Computed values

Crystal, Space group, System, Theory, Result
TaW3S5Se3, "P3m1, No. 156", -, LDA, DOS within ~0.4 eV of EF 0.226 states/eV per atom
Sc2YLaO6, "P-6m2, No. 187", +1% uniaxial strain along [1-100], GGA-PBE, cell parameter a 3.700 Å; c 24.73 Å; D_calc 4.718 g cm⁻³; average nearest-neighbor distance 2.129 Å; min. Y–1NN distance 2.328 Å; first-shell Y bond distance (max.) 2.347 Å
TaCu3As2I2, "Cmm2, No. 35", at 1.5 GPa, r2SCAN0, computed minimum direct band gap 2.297 eV
Zn3Mg2O5, "Imm2, No. 44", "+3% biaxial strain in the (010) plane, other dimensions held", r²SCAN, directionally averaged hole effective mass (harmonic mean) 1.234 m0; E(ε) − E(0) 20.11 meV per atom; ⟨σ∥⟩ (tension positive) 8.715 GPa